Calculated properties

amorphous In-Ga oxide (In:Ga = 1:5), 13 O atoms (those within 4 Å of the defect) at an O vacancy (charge 0; the missing O was bonded to 1 In and 2 Ga; nearest metals Ga at 1.3 Å, Ga at 1.8 Å, In at 2.4 Å, Ga at 3.3 Å and Ga at 3.6 Å) by DFT (r2SCAN) (remark: not checked against measurements; a learned potential made the glass) => average initial-state O 1s core-level binding energy shift relative to the same atoms in the defect-free structure -0.05 eV
non-crystalline In–Ga–Zn oxide with [In]:[Ga]:[Zn] = 1:3:6, 11 O atoms (those within 4 Å of the defect) at an O vacancy holding one H (charge +1; as H on metal; the missing O was bonded to 2 Ga and 1 Zn; nearest metals Ga at 1.8 Å, Ga at 1.8 Å, Zn at 2.6 Å, Zn at 3.2 Å and Ga at 3.4 Å) by DFT (r2SCAN) (remark: not checked against measurements; a learned potential made the glass; without the cell's charged background, about 0.2 eV higher per unit of positive charge) => average initial-state O 1s core-level binding energy shift relative to the same atoms in the defect-free structure 0.17 eV
a-GaZnO (Ga:Zn = 1:5), 9 O atoms (those within 4 Å of the defect) at an O vacancy (charge 0; the missing O was bonded to 1 Ga and 2 Zn; nearest metals Ga at 1.5 Å, Zn at 1.5 Å, Zn at 2.2 Å, Zn at 3.2 Å and Zn at 3.6 Å) by DFT (r2SCAN) (remark: not checked against measurements; a learned potential made the glass) => average initial-state O 1s core-level binding energy shift relative to the same atoms in the defect-free structure 0.04 eV
non-crystalline In–Ga–Zn oxide with [In]:[Ga]:[Zn] = 3:1:1, 20 O atoms (those within 4 Å of the defect) at an O vacancy with one H 3.6 Å away (charge -1; as H on metal; the missing O was bonded to 3 In; the metals nearest to the vacant site are Ga at 1.7 Å, In at 1.7 Å, In at 2.3 Å, In at 3.1 Å and In at 3.1 Å) by DFT (r2SCAN) (remark: not checked against measurements; a learned potential made the glass; it may ionize in a larger cell; metals trap two of the electrons, and in HSE06 such forms are almost never as stable as charge +1; without the cell's charged background, about 0.2 eV higher per unit of positive charge) => average initial-state O 1s core-level binding energy shift relative to the same atoms in the defect-free structure -0.05 eV
a-GaZnO (Ga:Zn = 1:1), 12 O atoms (those within 4 Å of the defect) at an O vacancy holding one H (charge +1; as H on metal; the missing O was bonded to 2 Ga and 1 Zn; nearest metals Ga at 1.8 Å, Ga at 2.7 Å, Zn at 3.0 Å, Zn at 3.5 Å and Ga at 3.6 Å) by DFT (r2SCAN) (remark: not checked against measurements; a learned potential made the glass; without the cell's charged background, about 0.2 eV higher per unit of positive charge) => average initial-state O 1s core-level binding energy shift relative to the same atoms in the defect-free structure 0.19 eV
a-InZnO (In:Zn = 2:1), 15 non-hydroxyl O atoms (those within 4 Å of the defect) at two interstitial H from a split H2 (charge 0; as one H on metal and a hydroxyl; the metals nearest to either H are Zn at 1.6 Å, Zn at 2.4 Å, In at 2.5 Å, Zn at 2.6 Å and In at 2.7 Å) by DFT (r2SCAN) (remark: not checked against measurements; a learned potential made the glass) => average initial-state O 1s core-level binding energy shift relative to the same atoms in the defect-free structure -0.03 eV
amorphous Ga2O3, 17 O atoms (those within 4 Å of the defect) at an O vacancy holding one H (charge +1; as H on metal; the missing O was bonded to 3 Ga; nearest metals Ga at 1.8 Å, Ga at 2.1 Å, Ga at 2.4 Å, Ga at 3.2 Å and Ga at 3.5 Å) by DFT (r2SCAN) (remark: not checked against measurements; a learned potential made the glass; without the cell's charged background, about 0.2 eV higher per unit of positive charge) => average initial-state O 1s core-level binding energy shift relative to the same atoms in the defect-free structure 0.12 eV
amorphous In-Ga-Zn oxide (In:Ga:Zn = 3:2:1), 12 O atoms (those within 4 Å of the defect) at an O vacancy holding one H (charge +1; as H on metal; the missing O was bonded to 1 Ga and 3 Zn; nearest metals Ga at 1.8 Å, Zn at 2.1 Å, Zn at 2.4 Å, Zn at 2.5 Å and In at 3.2 Å) by DFT (r2SCAN) (remark: not checked against measurements; a learned potential made the glass; without the cell's charged background, about 0.2 eV higher per unit of positive charge) => average initial-state O 1s core-level binding energy shift relative to the same atoms in the defect-free structure 0.09 eV
amorphous In-Ga-Zn oxide (In:Ga:Zn = 2:3:1), 11 O atoms (those within 4 Å of the defect) at interstitial H (charge -1; as H on metal; nearest metals Ga at 1.7 Å, Zn at 1.8 Å, Ga at 2.7 Å, Ga at 3.1 Å and In at 3.2 Å) by DFT (r2SCAN) (remark: not checked against measurements; a learned potential made the glass; usually not the lowest form at this charge; without the cell's charged background, about 0.2 eV higher per unit of positive charge) => average initial-state O 1s core-level binding energy shift relative to the same atoms in the defect-free structure -0.09 eV
a-GaZnO (Ga:Zn = 5:1), 15 O atoms (those within 4 Å of the defect) at an O vacancy holding one H (charge -1; as H on metal; the missing O was bonded to 3 Ga; nearest metals Ga at 1.8 Å, Ga at 1.8 Å, Ga at 1.9 Å, Zn at 3.6 Å and Ga at 3.6 Å) by DFT (r2SCAN) (remark: not checked against measurements; a learned potential made the glass; metals trap two of the electrons; without the cell's charged background, about 0.2 eV higher per unit of positive charge) => average initial-state O 1s core-level binding energy shift relative to the same atoms in the defect-free structure -0.17 eV
non-crystalline In–Ga–Zn oxide with [In]:[Ga]:[Zn] = 2:1:2, 15 O atoms (those within 4 Å of the defect) at an O vacancy with one H 2.2 Å away (charge -1; as H on metal; the missing O was bonded to 3 In and 1 Ga; the metals nearest to the vacant site are Ga at 1.6 Å, In at 2.2 Å, In at 2.5 Å, In at 2.5 Å and Ga at 3.4 Å) by DFT (r2SCAN) (remark: not checked against measurements; a learned potential made the glass; it may ionize in a larger cell; metals trap two of the electrons, and in HSE06 such forms are almost never as stable as charge +1; without the cell's charged background, about 0.2 eV higher per unit of positive charge) => average initial-state O 1s core-level binding energy shift relative to the same atoms in the defect-free structure -0.04 eV
non-crystalline In–Ga–Zn oxide with [In]:[Ga]:[Zn] = 2:1:3, 12 O atoms (those within 4 Å of the defect) at interstitial H (charge -1; as H on metal; nearest metals Zn at 1.7 Å, In at 1.8 Å, Zn at 2.7 Å, Zn at 2.8 Å and Zn at 3.0 Å) by DFT (r2SCAN) (remark: not checked against measurements; a learned potential made the glass; usually not the lowest form at this charge; includes a lasting rearrangement of the glass; without the cell's charged background, about 0.2 eV higher per unit of positive charge) => average initial-state O 1s core-level binding energy shift relative to the same atoms in the defect-free structure -0.12 eV
a-GaZnO (Ga:Zn = 2:1), 12 non-hydroxyl O atoms (those within 4 Å of the defect) at interstitial H (charge +1; as a hydroxyl; nearest metals Ga at 2.3 Å, Ga at 2.4 Å, Ga at 2.6 Å, Ga at 3.3 Å and Ga at 3.3 Å) by DFT (r2SCAN) (remark: not checked against measurements; a learned potential made the glass; without the cell's charged background, about 0.2 eV higher per unit of positive charge) => average initial-state O 1s core-level binding energy shift relative to the same atoms in the defect-free structure 0.04 eV
non-crystalline In–Ga–Zn oxide with [In]:[Ga]:[Zn] = 1:2:1, 12 O atoms (those within 4 Å of the defect) at an O vacancy holding one H (charge -1; as H on metal; the missing O was bonded to 1 In, 1 Ga and 1 Zn; nearest metals Ga at 1.8 Å, Zn at 2.1 Å, In at 2.6 Å, Zn at 3.0 Å and Ga at 3.2 Å) by DFT (r2SCAN) (remark: not checked against measurements; a learned potential made the glass; it may ionize in a larger cell; metals trap two of the electrons, and in HSE06 such forms are almost never as stable as charge +1; without the cell's charged background, about 0.2 eV higher per unit of positive charge) => average initial-state O 1s core-level binding energy shift relative to the same atoms in the defect-free structure -0.14 eV